Calculations on ordered Hf$_{0.5}$Ti$_{0.5}$Cl$_3$ in P$\bar{3}$1c, trigonal with r²SCAN + SOC yield a Ti orbital moment for magnetization along [120] of -0.020 μB and an orbital magnetic moment of titanium with spins along [1 0 −0.63] of -0.024 μB.
Calculations on VFePt$_6$ in P4/mmm, tetragonal with r²SCAN + SOC yield a Fe orbital magnetic moment (spin quantization axis along c) of 0.075 μB and a m$_{orb}$(Fe) for M ∥ a of 0.061 μB.